Computed values

Calculations on Si2C in P42/ncm (temperature: 900, bands: hse06, carriers: holes, doping: 19) with AMSET without the carriers' screening of phonons (r²SCAN's bands fitted to HSE06's, with spin-orbit coupling) yield a p-type Seebeck coefficient S (10¹⁹ cm⁻³, 900 K, AMSET) of 377 uV/K.

Calculations on NaAlSn₅ in P1 (temperature: 900, carriers: holes, doping: 19) with AMSET, without screening, in r²SCAN with spin-orbit coupling yield a p-type Seebeck coefficient S (10¹⁹ cm⁻³, 900 K, AMSET) of 510 uV/K.